{"compound": "TiRhPd2", "space_group": "P4/mmm", "method": "r²SCAN", "mean Bader basin volume (Ti) [Å³]": 9.4, "mean Bader basin volume (Rh) [Å³]": 16.5, "mean Bader basin volume (Pd) [Å³]": 16.0}
{"compound": "AgV3O8", "space_group": "P-3m1", "method": "r²SCAN", "mean Bader basin volume (Ag) [Å³]": 18.0, "mean Bader basin volume (V) [Å³]": 7.1, "mean Bader basin volume (O) [Å³]": 15.2}
{"compound": "plutonium triiodide (PuI3)", "space_group": "Cmcm", "method": "r2SCAN+rVV10", "mean Bader basin volume (Pu) [Å³]": 22.2, "mean Bader basin volume (I) [Å³]": 42.5}
{"compound": "Cu6ZnGa3", "space_group": "P21/m", "method": "r²SCAN", "mean Bader basin volume (Cu) [Å³]": 12.3, "mean Bader basin volume (Zn) [Å³]": 12.3, "mean Bader basin volume (Ga) [Å³]": 13.5}
{"compound": "Nb2Mo8Ga", "space_group": "C2/m", "method": "r²SCAN", "mean Bader basin volume (Nb) [Å³]": 14.8, "mean Bader basin volume (Mo) [Å³]": 16.4, "mean Bader basin volume (Ga) [Å³]": 14.7}
{"compound": "Ta6W", "space_group": "R-3", "method": "r²SCAN", "mean Bader basin volume (Ta) [Å³]": 17.3, "mean Bader basin volume (W) [Å³]": 19.7}
{"compound": "Ba3AlSb3", "space_group": "Cmce", "method": "r2SCAN+rVV10", "mean Bader basin volume (Ba) [Å³]": 31.2, "mean Bader basin volume (Al) [Å³]": 10.7, "mean Bader basin volume (Sb) [Å³]": 55.1}
{"compound": "LiAm(CN2)2", "space_group": "P21/m", "method": "r²SCAN", "mean Bader basin volume (Li) [Å³]": 3.1, "mean Bader basin volume (Am) [Å³]": 17.9, "mean Bader basin volume (C) [Å³]": 6.3, "mean Bader basin volume (N) [Å³]": 15.8}
{"compound": "Ba2InSi", "space_group": "Amm2", "method": "r²SCAN", "mean Bader basin volume (Ba) [Å³]": 33.3, "mean Bader basin volume (In) [Å³]": 43.2, "mean Bader basin volume (Si) [Å³]": 37.9}
{"compound": "TiNb2Te2Se4", "space_group": "Cm", "method": "r2SCAN+rVV10", "mean Bader basin volume (Ti) [Å³]": 10.9, "mean Bader basin volume (Nb) [Å³]": 14.2, "mean Bader basin volume (Te) [Å³]": 33.3, "mean Bader basin volume (Se) [Å³]": 27.8}
{"compound": "RuBiSb", "space_group": "P21/c", "method": "r²SCAN", "mean Bader basin volume (Ru) [Å³]": 19.0, "mean Bader basin volume (Bi) [Å³]": 25.2, "mean Bader basin volume (Sb) [Å³]": 24.1}
{"compound": "Sc3Hf5N8", "space_group": "R-3m", "method": "r²SCAN", "mean Bader basin volume (Sc) [Å³]": 8.9, "mean Bader basin volume (Hf) [Å³]": 11.0, "mean Bader basin volume (N) [Å³]": 12.8}
{"compound": "MnV(PO4)2F2", "space_group": "P-1", "method": "r2SCAN+U", "mean Bader basin volume (Mn) [Å³]": 7.9, "mean Bader basin volume (V) [Å³]": 6.0, "mean Bader basin volume (P) [Å³]": 2.7, "mean Bader basin volume (O) [Å³]": 15.0, "mean Bader basin volume (F) [Å³]": 13.6}
{"compound": "dithionitronium hexafluoroarsenate ((NS2)(AsF6))", "space_group": "C2/m", "method": "r2SCAN+rVV10", "mean Bader basin volume (As) [Å³]": 5.0, "mean Bader basin volume (N) [Å³]": 13.8, "mean Bader basin volume (S) [Å³]": 22.2, "mean Bader basin volume (F) [Å³]": 14.6}
{"compound": "YNiSn", "space_group": "P-62m", "method": "r²SCAN", "mean Bader basin volume (Y) [Å³]": 15.6, "mean Bader basin volume (Ni) [Å³]": 19.1, "mean Bader basin volume (Sn) [Å³]": 24.8}
{"compound": "La7ZnCl12", "space_group": "R-3", "method": "r2SCAN+rVV10", "mean Bader basin volume (La) [Å³]": 23.7, "mean Bader basin volume (Zn) [Å³]": 32.3, "mean Bader basin volume (Cl) [Å³]": 32.7}